Q: What does r²SCAN give for AlCa3 (space group Pnma, #62)?
A: The resistivity times mean free path along worst axis is 210 ×10⁻¹⁶ Ω m².

Q: What does r²SCAN with spin–orbit coupling give for Zn4FeTi5 (space group P4/mmm, #123)?
A: The orbital moments (spins along c, Fe) is 0.026 μB and the orbital moments (spins along a, Fe) is 0.026 μB.

Q: What does HSE give for Si vacancy in Be2GeSiAs4 (space group I-4)?
A: The transition level above valence band (+1/0) is 0.14 eV and the transition level below conduction band (+1/0) is 1.12 eV.

Q: What does r²SCAN+rVV10 with HSE06 band edges give for a Mn-on-Mg substitution in ordered Mg0.25Hg0.75S (space group P-43m, #215) (at the chemical potential limit most favorable to the defect)?
A: The formation energy with Fermi level at valence band top (charge +3) is -0.37 eV, the formation energy with Fermi level at valence band top (charge +2) is -0.45 eV, the formation energy with Fermi level at valence band top (charge +1) is -0.36 eV and the formation energy with Fermi level at valence band top (charge 0) is -0.07 eV.

Q: What does r²SCAN give for Zn3PtSc4 (space group P4/mmm, #123)?
A: The field gradient Vzz (Pt) is -9.60 ×10²¹ V/m² and the field gradient's asymmetry (Pt) is 0.00.

Q: What does r²SCAN with HSE06 band edges give for W on Ta's site in Ta2O5 (space group Cm) (site 2a at 0.48 0 0.45, in the growth that favours it most)?
A: The formation energy with Fermi level at valence band top (charge +1) is -0.03 eV, the formation energy with Fermi level at valence band top (charge 0) is 3.71 eV and the formation energy with Fermi level at valence band top (charge -1) is 7.92 eV.

Experimentally, MnO2 (phase not stated) has a Curie-Weiss temperature of -480 K.
Task: estimate the r²SCAN result for gamma-manganese dioxide (space group C2/m, #12).
Answer: Curie Weiss temperature -170 K

Q: What does r²SCAN+D3 give for SbSe glass (atomic ratio Sb:Se = 20:80) (remark: a learned potential made the glass; the network and its density may be an artifact of the potential)?
A: The formation energy is -0.036 eV/atom.

Task: estimate the r²SCAN result for NaBa4B3N6 (space group Im-3m) (at 300 K).
Answer: tunnelling percent of conductivity 11

Task: estimate the r²SCAN result for the 197Au Mössbauer effect in Al3Zn4AuY2 (space group P-4m2, #115).
Answer: quadrupole splitting (Au) -0.77 mm/s, field gradient Vzz (Au) -7.24 ×10²¹ V/m² and field gradient's asymmetry (Au) 0.00

Q: What does r²SCAN give for ordered CuGeAs0.5P1.5 (space group C2, #5)?
A: The rms displacement at 298 K (Cu, a) is 0.098 Å, the rms displacement at 298 K (Cu, b) is 0.102 Å, the rms displacement at 298 K (Cu, c) is 0.095 Å, the rms displacement at 298 K (Ge, a) is 0.095 Å, the rms displacement at 298 K (Ge, b) is 0.093 Å and the rms displacement at 298 K (Ge, c) is 0.093 Å.

Q: What does r²SCAN with spin–orbit coupling give for FeZr2Mg (space group P4/mmm, #123)?
A: The orbital moments (spins along c, Zr) is -0.024 μB, the orbital moments (spins along a, Zr) is -0.022 μB and the orbital moments (spins along a, Fe) is 0.038 μB.

Task: estimate the r²SCAN result for the 193Ir Mössbauer effect in Ir3CrY2 (space group R-3m, #166).
Answer: quadrupole splitting (Ir) -3.91 mm/s, field gradient Vzz (Ir) -22.4 ×10²¹ V/m² and field gradient's asymmetry (Ir) 0.92

Task: estimate the r²SCAN with spin–orbit coupling result for Ru3MnY2 (space group R-3m, #166).
Answer: magnetic anisotropy constant -2.75 MJ/m³ and magnetic anisotropy energy -1.8 meV per magnetic atom

Q: What does r²SCAN+rVV10 give for Au(111) on NaF(001) (rock salt structure)?
A: The spacing is 2.99 Å.

Task: estimate the r²SCAN with spin–orbit coupling result for Ni14GaGe (space group P4/mmm).
Answer: magnetic anisotropy constant 0.14 MJ/m³, magnetic anisotropy energy 0.013 meV per magnetic atom, magnetic anisotropy field 0.62 T, magnetic hardness parameter 0.74 and bound on the energy product 63 kJ/m³